Computed values

r2SCAN gives In3SiCN3 in Pm an energy of formation of -0.19 eV/atom.
vdW-DF-C09 gives the lanthanum copper indium oxide LaCu2InO4 in P-3m1 a shear modulus (Hill average) of 21.69 GPa, a Young's modulus (Hill average) of 61.26 GPa, an elastic constant C11 of 151.3 GPa, an elastic constant C12 of 79.37 GPa and an elastic constant C13 of 94.54 GPa.
vdW-DF3-opt2 gives 1T-titanium diselenide (under uniaxial strain of +1.2% in the [11-20] direction) a density of states within about 0.2 eV of the Fermi level of 0.312 states/eV per atom, a mean Fermi velocity of 3.508 10⁵ m/s, an energy relative to the unstrained cell of 0.991 meV/atom and a uniaxial stress, positive in tension of 1.289 GPa.
SOGGA predicts that the magnesium vanadium telluride MgV2Te4 in C2/m has a volume of 24.2 Å³/atom.
PET-OMat-S (machine-learned potential) predicts that the Ag-Ni-In compound Ag2Ni3In in R-3m has a bulk modulus of 116 GPa.
r2SCAN predicts that Zn2SiTe4 in I-42m has a mean electron mass of 0.58 m_e.
r2SCAN gives the thallium strontium bromide TlSrBr3 in R3c a calculated band gap of 4.53 eV.
HSE06 predicts that the W-Ru compound W5Ru3 in Cmmm has a lowest optical phonon at the zone centre (negative if imaginary) of 102.8 cm⁻¹.